PET-MAD-S 1.6 (machine-learned potential) gives V2In in I4/mmm (-1% biaxial strain in the (001) plane) (remark: without LO-TO splitting) a highest optical phonon frequency at Γ of 335 cm^-1.
DFT-LDA predicts that FeMn₃B₂ in Fmm2, No. 42 (under biaxial strain of +2% in the (001) plane) has an average volume per atom of 8.4 Å^3/atom.
vdW-DF-cx gives W2CoRh in Pmm2 a density of electronic states g(E) within roughly 0.2 eV on either side of the Fermi level of 0.813 states/eV per atom, an average vF of 4.337 10⁵ m/s, a directionally averaged bare plasma frequency of 5.970 eV and a direction-averaged ρλ of 7.073 10⁻¹⁶ Ω m².
hybrid DFT (HSE06) gives thallium tantalum selenide (Tl₃TaSe₄) in I-43m, No. 217 an average volume per atom of 32.3 Å^3/atom.